DFT results

orthorhombic LuAP (space group Imma), hole carriers by HSE06 with spin–orbit coupling -> Seebeck coefficient at 900 K (doping 1e+18 per cm³) 794 μV/K, Seebeck coefficient at 900 K (doping 1e+19 per cm³) 596 μV/K, Seebeck coefficient at 900 K (doping 1e+20 per cm³) 400 μV/K, Seebeck coefficient at 900 K (doping 1e+21 per cm³) 218 μV/K
tetragonal La2FeCuN (space group P4/mmm) by r2SCAN with spin–orbit coupling -> orbital moments (spins along a, Fe) 0.036 μB
monoclinic FeCr2O8(NO2) (space group C2/m) by r2SCAN with spin–orbit coupling -> orbital moments (spins along [0.98 0 1], Fe) 0.015 μB, orbital moments (spins along b, Fe) 0.013 μB
SmRu2 (space group Fd-3m) by DFT (r2SCAN) -> formation energy -0.21 eV per atom
orthorhombic Ca2CdP2 (space group Cmc21) by HSE06 with spin–orbit coupling -> undoped Seebeck coefficient (a, 900 K) -372 μV/K, undoped Seebeck coefficient (b, 900 K) 124 μV/K, undoped Seebeck coefficient (c, 900 K) -272 μV/K
tetragonal zinc antimonate (space group P42/mnm), zinc self-interstitial (Zn(i)), at the defect's most favorable μ limit by r2SCAN with HSE06 band edges (remark: further charges may be stable) -> formation energy with Fermi level at valence band top (charge +1) -0.69 eV
Lu2W3O12 (space group Pbcn) by DFT (r2SCAN) -> rms displacement along one axis at 298 K (Lu) 0.098 Å, rms displacement along one axis at 298 K (W) 0.106 Å, rms displacement along one axis at 298 K (O) 0.167 Å
CaB2S3O13 (space group P21/m), electrons by r2SCAN with spin–orbit coupling -> highest power factor over relaxation time (900 K) 11 ×10¹⁰ W/(m K² s)